Simulation summary

| compound | symmetry | theory | bulk modulus [GPa] | experimental value |
|---|---|---|---|---|
| AgZnGaTe3 | #20 | r²SCAN | 47 | - |
| Sc2PdS | #63 | r2SCAN+rVV10 | 111 | - |
| wurtzite CdO | P63mc | r²SCAN | 100 | CdO (halite, Fm-3m): bulk modulus 148 GPa (static compression) |
| V6O13 | #8 | r2SCAN+U | 171 | - |
| Na4Cu3FeO8 | #2 | r2SCAN+U | 89 | - |
| Rb3Nb(O2)4 | I-42m | r²SCAN | 34 | - |
| ThNbSi3 | #194 | r²SCAN | 140 | - |
| ZrTiC | Imma | GGA-PBEsol | 140 | - |
| Mg2Cd2Te3Se | P-4m2 | r2SCAN+rVV10 | 43 | - |
| Ti5Ni3 | #123 | r²SCAN | 153 | - |
| PdSn2 | I41/acd | r2SCAN+rVV10 | 98 | - |
| Nb4Pd5 | #139 | r²SCAN | 198 | - |
| TlSn2Se3 | #164 | r2SCAN+rVV10 | 48 | - |
| AgCuCdSiSe4 | #82 | r²SCAN | 60 | - |
| CaY3In4 | #166 | r2SCAN+rVV10 | 58 | - |
| SrSn3S4 | Pm | r²SCAN | 37 | - |